YCo9Si2 (space group I41/amd), Pt substituting for Co (12-fold site), 1 in 18; r²SCAN; mean density of states in a window of roughly ±0.4 eV centred on E_F: 0.933 states/eV per atom; spin polarization near the Fermi level: -55.49 %; net spin magnetisation per cell: 21.29 μ_B; highest spin magnetic moment among all atomic sites: 1.409 μ_B
TiNi2Al5 (space group I4/mmm), neutral He interstitial, 32-atom cell; r²SCAN+rVV10; mean density of states in a window of roughly ±0.4 eV centred on E_F: 0.329 states/eV per atom
Sr2SiO4 (space group Fddd), (001) surface, 16.1 Å film; HISS (remark: doubtful: it includes the strain energy of another functional's geometry); surface energy: 0.8 J m⁻²
SnZrHf2Se8 (space group P2/m), neutral Li at an interstitial site, relative to the pure elements, supercell of 24 atoms; rVV10; E_f: -2.0 eV
PdRhSrP2(100) slab (space group I-4m2), film thickness 8.3 Å; r²SCAN; WF: 3.7 eV
PdRhLa2Ge4(110) slab (space group Amm2), film thickness 6.2 Å; optB88-vdW (remark: doubtful: it includes the strain energy of another functional's geometry); surface energy: 1.2 J m⁻²
ZrTi2Sn2S10 (space group P3m1); r²SCAN+D3(BJ); length of lattice vector a: 3.571 angstrom; length of lattice vector c: 29.13 angstrom
CrS2 (space group R3m), nanosheet, 4 monolayers; LAK (remark: doubtful); VBM depth below vacuum: 5.8 eV
GaB4P5 (space group Imm2), neutral P vacancy (next to 2 B and 2 Ga), relative to the pure elements, supercell of 30 atoms; r²SCAN; E_f: 2.1 eV
CdPbOCl2 (space group P21/c); GGA-PBEsol; B_0: 28 GPa
ordered InP0.5Sb0.5 (space group P3m1), neutral In vacancy (site 5 of 6), supercell of 36 atoms; BEEF-vdW (remark: doubtful); net spin magnetisation per cell: 0.008 μ_B; highest spin magnetic moment among all atomic sites: 0.000 μ_B
Ca5As4P4 (space group C2/m); HSE; calculated widest band gap in the vicinity of the Fermi level: 1.720 eV; calculated E_gap (HOMO-LUMO): 1.720 eV
AgFr2F6 (space group Fm-3m), neutral Cu at an interstitial site, relative to the pure elements, supercell of 36 atoms; r²SCAN (remark: doubtful: the cells may be in different spin or electronic states, so their differences needn't come from the stated change); E_f: -7.4 eV
AuPdYMg (space group F-43m); GGA-PBEsol; B_0: 97 GPa
TiCl3 (space group C2/c), neutral Cl vacancy (site 1 of 3), Ti-rich environment, 32 atoms per supercell; SevenNet-l3i5+D3(BJ) (machine-learned potential); E_f: 0.7 eV
2H-SiC (space group P63mc); MGGAC; median of the optical transition energies: 8.647 eV
Mo3Rh5 (space group Amm2), Mn substituting for Mo (site 3 of 3), 1 in 12; r²SCAN+rVV10; ΔE_sub: 0.0 eV
wolframite NbInO4(010) slab, film thickness 17.4 Å; GGA-PBEsol; surface energy: 0.8 J m⁻²
Cd3HgS4 (space group Pm); r²SCANh+SOC; calculated widest band gap in the vicinity of the Fermi level: 1.655 eV; calculated E_gap (HOMO-LUMO): 1.655 eV
Sn2Pb3SeTe4(100) slab (space group I4/mmm), film thickness 6.7 Å; HISS (remark: doubtful); WF: 4.4 eV
shcherbinaite (V2O5), (100) surface, film thickness 5.3 Å; PET-OMat-S (machine-learned potential); surface energy: 0.3 J m⁻²
BiAsSe3, neutral As-on-Se antisite defect (next to 3 As and 3 Bi) in a sheet, supercell of 45 atoms; GGA-PBEsol; thickness between the outermost atoms: 6.783 angstrom; mean outward relaxation of the nearest neighbours around the defect: -0.072 angstrom; largest atomic shift in the host crystal: 0.289 angstrom
Sn5Pt2(10-11) slab (space group R-3m), film thickness 7.8 Å; GGA-PBEsol; surface energy: 0.6 J m⁻²
L12 Pt3Mg; mBEEF; mean density of states in a window of roughly ±0.4 eV centred on E_F: 0.720 states/eV per atom